Simulation summary

According to SevenNet-0+D3(BJ) (machine-learned potential), 1T-tin disulfide (+2.4% biaxial strain in the (0001) plane) has a strain-induced change in total energy of 10.08 meV per atom and a direction-averaged in-plane stress σip (positive for tension) of 2.867 GPa.